Calculated properties

cubic Ta3Co3C (Fd-3m), (111) slab by r²SCAN -> meta-GGA (r2SCAN) adsorption energy for *H -1.134 eV
CsCl-type TiZn, (110) slab by r²SCAN -> meta-GGA (r2SCAN) adsorption energy for *H -1.13 eV, meta-GGA (r2SCAN) adsorption energy for *S -3.32 eV, hydrogen adsorption energy minus sulfur adsorption energy with the r2SCAN meta-GGA functional 2.19 eV
Zr2RuOs (Fm-3m), (110) surface by r²SCAN -> meta-GGA (r2SCAN) adsorption energy for *H -1.246 eV
Ni4GeAs (Pnma) by r²SCAN -> meta-GGA (r2SCAN) adsorption energy for *H -0.45 eV, meta-GGA (r2SCAN) adsorption energy for *N 0.35 eV, hydrogen adsorption energy minus nitrogen adsorption energy with the r2SCAN meta-GGA functional -0.80 eV
tetragonal TiAuGa2 (P4/mmm), (111) slab, slab: large by r²SCAN -> meta-GGA (r2SCAN) adsorption energy for *H -0.171 eV
monoclinic Fe3CoIn (Cm), (100) slab by r²SCAN -> meta-GGA (r2SCAN) adsorption energy for *H -0.52 eV, meta-GGA (r2SCAN) adsorption energy for *N -0.70 eV, hydrogen adsorption energy minus nitrogen adsorption energy with the r2SCAN meta-GGA functional 0.179 eV
cubic TbCu4Ag (F-43m), (111) slab by r²SCAN -> meta-GGA (r2SCAN) adsorption energy for *H -0.586 eV, CO adsorption energy using the regularized-restored SCAN (r²SCAN) functional -1.71 eV, r²SCAN adsorption energy difference ΔE_H − ΔE_CO 1.12 eV
trigonal Ru2IrO6 (P321), (11-21) slab by r²SCAN -> meta-GGA (r2SCAN) adsorption energy for *H -1.42 eV, CH3 adsorption energy using the regularized-restored SCAN (r²SCAN) functional -0.27 eV, r²SCAN adsorption energy difference ΔE_H − ΔE_CH3 -1.16 eV
hexagonal MgTa2N3 (P6_3/mcm), (11-20) slab by r²SCAN -> meta-GGA (r2SCAN) adsorption energy for *H -1.17 eV, meta-GGA (r2SCAN) adsorption energy for *S -3.70 eV, hydrogen adsorption energy minus sulfur adsorption energy with the r2SCAN meta-GGA functional 2.53 eV
cubic Co4Ga3Ge (Im-3m), (110) slab, slab: large by r²SCAN -> meta-GGA (r2SCAN) adsorption energy for *H -0.39 eV, meta-GGA (r2SCAN) adsorption energy for *S -1.54 eV, hydrogen adsorption energy minus sulfur adsorption energy with the r2SCAN meta-GGA functional 1.15 eV
cubic Zr3Cu3O (Fd-3m), (111) slab by r²SCAN -> meta-GGA (r2SCAN) adsorption energy for *H -1.077 eV
tetragonal ScZr9Al2 (P4/mmm), (001) slab by r²SCAN -> meta-GGA (r2SCAN) adsorption energy for *H -1.17 eV